Simulation summary

compound & space group & experiment & theory & remark & net moment [μB per atom] \\
\hline
orthorhombic lanthanum orthoferrite & - & saturation moment per atom = 0.0088 μB (orthorhombic perovskite, single crystal, in a saturating field, weak ferromagnetic moment of canted antiferromagnet, bulk) & r2SCAN+U & - & 0.00 \\
KNa₂Au₃Te₃ & R-3c & - & r2SCAN+rVV10 & - & 0.00 \\
BaSrBeP₂ & C2/m & - & DFT-r2SCAN & - & 0.00 \\
TiReB & Cmcm & - & DFT-r2SCAN & - & 0.00 \\
C₂O₂N₂S₂ & P2₁2₁2 & - & r2SCAN+D4 & - & 0.00 \\
LuBi₂O₄Br & P4/mmm & - & DFT-r2SCAN & - & 0.00 \\
U₂NiC₂ & I4/mmm & - & DFT-r2SCAN & - & 0.00 \\
Ti₆FeSb₂ & P-62m & - & DFT-PBE & - & 0.00 \\
PbPtO4 & P21/m & - & DFT-HSE06 & - & 0.00 \\
SrZn₂Sb₂ & P-3m1 & - & DFT-r2SCAN & - & 0.00 \\
B2 iron rhodium & Pm-3m & saturation moment per atom = 1.85 μB (CsCl-type, polycrystal, 52.0 at.% Rh; high-temperature ferromagnetic phase, extrapolated to 0 K, magnetization) & DFT-r2SCAN & - & 2.21 \\
sodium ferrate(IV) (Na₄FeO₄) & C2/c & - & r2SCAN+U & - & 0.44 \\
NaCaZn2Ge2 & P-3m1 & - & DFT-r2SCAN & - & 0.00 \\
ZrNiGe & Pnma & - & DFT-PBE & - & 0.00 \\
GdMnFe & Imma & - & DFT-r2SCAN & - & 0.72 \\
EuRhCuP₂ & P4/nmm & - & DFT-r2SCAN & - & 0.00 \\
Sr2CoMnO6 & I4/mmm & - & r2SCAN+U & - & 0.69 \\
Hf₄Re₃Be₅ & P6₃/mmc & - & DFT-r2SCAN & - & 0.00 \\
Ta₂Re₃O₁₅ & R-3m & - & DFT-PBE & - & 0.00 \\
DySiS₃ & R-3 & - & r2SCAN+rVV10 & 4f moments left out & 0.00 \\
Si₄HBr & P2/m & - & optB86b-vdW & - & 0.00 \\
U₃SiB₄ & Pmmm & - & DFT-r2SCAN & the magnetic order is undecided & 0.00 \\
MgPb5 & C2/m & - & DFT-r2SCAN & - & 0.00 \\
potassium nickel(IV) periodate (KNiIO₆) & P312 & - & r2SCAN+rVV10 & - & 0.00 \\
MnTi₂Te₆ & P-3m1 & - & r2SCAN+rVV10 & the magnetic order is undecided & 0.35 \\
KMnSb & P4/nmm & - & DFT-PBE & - & 0.00 \\
Li₁₀Hg₂S₇ & Fmm2 & - & DFT (LDA) & - & 0.00 \\
YBe₂Si₂ & I4/mmm & - & DFT-r2SCAN & - & 0.00 \\
TaBO & P-3m1 & - & r2SCAN+rVV10 & - & 0.00 \\
LiMgVF7 & C2221 & - & PBE+U & the magnetic order is undecided & 0.10 \\
Rb₂KFeF₆ & Fm-3m & - & DFT-r2SCAN & - & 0.00 \\
KAu₂P₃ & C2/c & - & r2SCAN+rVV10 & - & 0.00 \\